DFT results

| compound | space group | functional | remark | CBM effective mass [m0] |
|---|---|---|---|---|
| MgBi$_2$O$_6$ | No. 162 | PBEsol | doubtful: the gap is so narrow that the bands may be inverted | 0.13 |
| BaCa$_3$O$_4$ | No. 123 | PBEsol | doubtful | 0.54 |
| BaGa$_2$Se$_2$Te$_2$ | No. 66 | r²SCAN | - | 0.35 |
| LuScCu$_2$O$_4$ | No. 164 | LDA+U | - | 0.59 |
| BeNa2I3Br | Cm | PBEsol | - | 0.31 |
| ZnCN2 | R-3m | MGGAC | doubtful | 0.66 |
| RbNaCd2P2 | P4mm | r²SCAN+D4 | - | 0.12 |
| Rb2HfCl2I4 | C2/m | r²SCAN | doubtful | 1.50 |
| Na2RbRhCl6 | R3 | PBEsol | doubtful | 3.03 |
| Al$_2$CO | No. 122 | r²SCAN | - | 0.38 |
| Ga$_2$Al$_3$P$_2$Sb$_3$ | No. 160 | r²SCAN+SOC | - | 0.22 |
| Sn$_2$Bi$_2$STe$_4$ | No. 164 | r²SCAN+rVV10 | - | 0.13 |
| CsCa$_2$TaO$_5$ | No. 71 | HSE06 | - | 0.86 |
| SrCa$_2$N$_2$ | No. 164 | r²SCAN | - | 0.28 |
| Hf$_2$H$_4$Se$_3$S | No. 8 | r²SCAN+D3(BJ) | doubtful | 0.55 |
| Cu$_2$MgSiSeSTe$_2$ | No. 8 | PBEsol | - | 0.16 |
| LiHgSBr | No. 156 | v2-sregTM | - | 0.10 |
| AgGaP$_2$Se$_4$S$_2$ | No. 5 | r²SCAN+D3(BJ) | - | 0.26 |
| BaSr$_5$O$_2$S$_4$ | No. 8 | r²SCAN | doubtful | 0.49 |
| Zr$_3$PtS$_4$Se$_4$ | No. 156 | r²SCAN+D3(BJ) | - | 0.55 |
| CaBi$_2$S$_4$ | No. 63 | r²SCAN | - | 0.26 |
| NaSrIrH$_6$ | No. 156 | TM | - | 0.86 |
| MgMoO$_4$ | No. 15 | MS1 | - | 2.55 |
| BaCu$_2$HfS$_4$ | No. 23 | PBEsol | - | 0.52 |